Simulation summary

HSE06+D3 gives Au(NO2)(NO3)4 in P21/c a theoretical band gap of 3.83 eV.

r2SCAN+rVV10 predicts that TlAsO2 in Pbcm, orthorhombic has a cell volume per atom of 17.9 Å³/atom.

r²SCAN gives a (10-10)-oriented Zr6RuBi2 surface in P-62m, hexagonal a vacuum work function of 3.72 eV.

r²SCAN predicts that AgCu4Hg8Ga3S16 in I-4, tetragonal has a magnetic moment of 0.00 μB/atom.

r2SCAN+rVV10 predicts that In5Bi2Sb in I4/mcm, tetragonal (no spin) has a ρ of 8.33 g cm⁻³, a cohesive energy of 2.60 eV atom⁻¹ and a Fermi-level density of states of 0.502 per eV per atom.

G0W0 with spin-orbit coupling gives CsLaCdSe3 in Cmcm, orthorhombic a theoretical band gap of 3.36 eV.

HSE06 gives Ra3SiO in Pnma, orthorhombic a theoretical smallest valence-to-conduction band separation at the same k-point of 0.79 eV, a ρ of 7.07 g cm⁻³ and an E_hull (compound itself excluded from the hull) of 76 meV/atom.

r²SCAN gives the (110) surface of Eu3PbO in Pm-3m a specific surface energy of 0.81 J/m2.